r²SCAN+DMFT at 600 K with no U on the anions gives triclinic Bi5V3O15 [P1, No. 1] (double counting: following, kelvin: 600, wavelength: 633) a band gap in the paramagnetic state (DMFT optics) of 2.8 eV and a DMFT absorption coefficient at 633 nm of 0.0 per μm.
r²SCAN+DMFT at 600 K with no U on the anions and a fixed double counting predicts that orthorhombic Fe3Te [Pmmn, No. 59] (double counting: fixed, bands: r2scan, kelvin: 600, wavelength: 5000) has a band gap in the paramagnetic state (DMFT optics) of 0.0 eV, a DMFT reflectance at 5000 nm of 79 %, a DMFT absorption coefficient at 5000 nm of 22.8 per μm, a ∫σ_DMFT(ω)dω/∫σ_band(ω)dω for ħω below 0.5 eV of 73 %, a share of incident solar energy absorbed by a flat surface in DMFT of 42 % and a daylight transmittance of a 10 nm film of the metal from dynamical mean-field theory of 25 %.
r²SCAN+DMFT at 600 K with no U on the anions and a fixed double counting predicts that hexagonal Fe3AlTe2 [P6_3/mmc, No. 194] (double counting: fixed, bands: r2scan, kelvin: 600, wavelength: 5000) has a band gap in the paramagnetic state (DMFT optics) of 0.0 eV, a DMFT reflectance at 5000 nm of 74 %, a DMFT absorption coefficient at 5000 nm of 18.2 per μm, a ∫σ_DMFT(ω)dω/∫σ_band(ω)dω for ħω below 0.5 eV of 71 %, a share of incident solar energy absorbed by a flat surface in DMFT of 55 % and a daylight transmittance of a 10 nm film of the metal from dynamical mean-field theory of 40 %.
r²SCAN+DMFT at 600 K with a fixed double counting predicts that orthorhombic DyFeB4 [Pbam, No. 55] (double counting: fixed, bands: r2scan, kelvin: 600, wavelength: 5000) (remark: 4f levels left out) has a band gap in the paramagnetic state (DMFT optics) of 0.0 eV, a DMFT reflectance at 5000 nm of 82 %, a DMFT absorption coefficient at 5000 nm of 23.0 per μm, a ∫σ_DMFT(ω)dω/∫σ_band(ω)dω for ħω below 0.5 eV of 95 %, a share of incident solar energy absorbed by a flat surface in DMFT of 53 % and a daylight transmittance of a 10 nm film of the metal from dynamical mean-field theory of 31 %.
r²SCAN+DMFT at 600 K with a fixed double counting predicts that orthorhombic ErMnCo [Imma, No. 74] (double counting: fixed, bands: r2scan, kelvin: 600, wavelength: 5000) (remark: 4f levels left out) has a band gap in the paramagnetic state (DMFT optics) of 0.0 eV, a DMFT reflectance at 5000 nm of 83 %, a DMFT absorption coefficient at 5000 nm of 27.0 per μm, a ∫σ_DMFT(ω)dω/∫σ_band(ω)dω for ħω below 0.5 eV of 86 %, a share of incident solar energy absorbed by a flat surface in DMFT of 37 % and a daylight transmittance of a 10 nm film of the metal from dynamical mean-field theory of 22 %.
r²SCAN+DMFT at 600 K with a fixed double counting gives monoclinic FeNiB2 [P2_1/m, No. 11] (double counting: fixed, bands: r2scan, kelvin: 600, wavelength: 5000) a band gap in the paramagnetic state (DMFT optics) of 0.0 eV, a DMFT reflectance at 5000 nm of 79 %, a DMFT absorption coefficient at 5000 nm of 20.6 per μm, a ∫σ_DMFT(ω)dω/∫σ_band(ω)dω for ħω below 0.5 eV of 98 %, a share of incident solar energy absorbed by a flat surface in DMFT of 45 % and a daylight transmittance of a 10 nm film of the metal from dynamical mean-field theory of 26 %.
PBEsol+DMFT at 600 K with no U on the anions gives tetragonal Sr7Ru3O13 [P4/mmm, No. 123] (double counting: following, bands: pbesol, kelvin: 600, wavelength: 633) a band gap in the paramagnetic state (DMFT optics) of 0.0 eV, a DMFT reflectance at 633 nm of 15 %, a DMFT absorption coefficient at 633 nm of 8.9 per μm, a ∫σ_DMFT(ω)dω/∫σ_band(ω)dω for ħω below 0.5 eV of 76 %, a fraction of incident solar energy absorbed by the flat metal surface in DMFT of 73 % and a daylight transmittance of a 10 nm film of the metal from dynamical mean-field theory of 79 %.